single W adatom at a close-packed step of Cu(100) / transition-state theory on RPBE with r2SCAN+rVV10's prefactor (remark: the same calculation in r2SCAN+rVV10 missed its lab check on barriers; the adatom is metastable, as it's lower once it enters or rearranges the surface; functionals disagree on its spin; the prefactor is assumed, and may be tenfold off) / rate per path of hopping on the terrace (25 °C): 94000 s⁻¹ / rate per path of hopping on the terrace (100 °C): 2.9e+06 s⁻¹ / rate per path of hopping on the terrace (250 °C): 1.4e+08 s⁻¹ / rate per path of hopping on the terrace (400 °C): 1.2e+09 s⁻¹
single Ir adatom at an A-type step on Ir(111) with Al in every other edge site / transition-state theory on r2SCAN+rVV10 (remark: this method missed its lab check on barriers; the adatom is metastable, as it's lower once it enters or rearranges the surface; the added element's arrangement is assumed) / rate per path of hopping on the terrace (25 °C): 7.5e+06 s⁻¹ / rate per path of hopping on the terrace (100 °C): 9.6e+07 s⁻¹ / rate per path of hopping on the terrace (250 °C): 1.7e+09 s⁻¹ / rate per path of hopping on the terrace (400 °C): 8.8e+09 s⁻¹
a single W adatom at a B step (with a triangular microfacet) of Rh(111) / transition-state theory on PBEsol (remark: the same calculation in r2SCAN+rVV10 missed its lab check on barriers; the adatom is metastable, as it's lower once it enters or rearranges the surface) / rate per path of hopping on the terrace (25 °C): 71000 s⁻¹ / rate per path of hopping on the terrace (100 °C): 2.4e+06 s⁻¹ / rate per path of hopping on the terrace (250 °C): 1.3e+08 s⁻¹ / rate per path of hopping on the terrace (400 °C): 1.2e+09 s⁻¹